reaction Ru(hfac)2(CO)2* → Ru(hfac)2(CO)* + CO* on Ru(0001) precovered with 5.0 O per nm², 1.59 nm² cell, hfac: hexafluoroacetylacetonate | harmonic transition-state theory on rev-vdW-DF2 (remark: this method missed its lab check on clean surfaces' barriers; any barrier to entering the layer is left out; may be too fast, as any rise to the separated fragments isn't counted) | log10 of the reaction probability per collision from the gas (300 °C, if the layer doesn't block it): 0.0